DFT results

Formula, Symmetry, Case, Functional, Remark, Result
iron monoaluminide, Pm-3m, "(100) cleavage, cut between atomic planes 1.42 Å apart, with Fe outermost on one side and Al on the other, reconstructed in a cell of 2.84 × 5.68 Å", PBEsol on rescaled r2SCAN geometries, not checked against measurements, relaxed work of separation W_sep for the lowest-energy structure found with r2SCAN (both surfaces combined) 5.09 J m⁻²
HfO2/Si(001), -, O atom (bonded to 3 Hf at 2.03 to 2.11 Å; 2.6 Å from the defect's centre; 5.2 Å into the amorphous HfO2 from the interface) at an O vacancy (charge 0; 4.2 Å into the amorphous HfO2 from the interface) in a stack, HSE06 ΔSCF, atoms' shifts narrowly missed their lab check; one small model of the interface, oxygen 1s binding energy minus its average over the interior of the amorphous HfO2 lacking the defect 0.31 eV
H2O(ads) → OH(ads) + H(ads) on the Ru(0001) surface, -, -, RPBE//rev-vdW-DF2, not checked against measurements, ΔE_r (each adsorbed species calculated separately) -0.28 eV
amorphous In-Ga-Zn-O (In:Ga:Zn = 1:1:4), -, "O atom (bonded to 4 Zn; 2.82 Å from the defect) at interstitial H (charge -1; as H on metal; nearest metals Zn at 1.6 Å, Zn at 1.9 Å, Zn at 2.6 Å, Zn at 2.8 Å and Zn at 2.9 Å)", DFT-r2SCAN, such values missed their lab check; a learned potential made the glass; usually not the lowest form at this charge; includes a lasting rearrangement of the glass, C_Q (e²qQ/h) of ¹⁷O -1.80 MHz; η_Q 0.88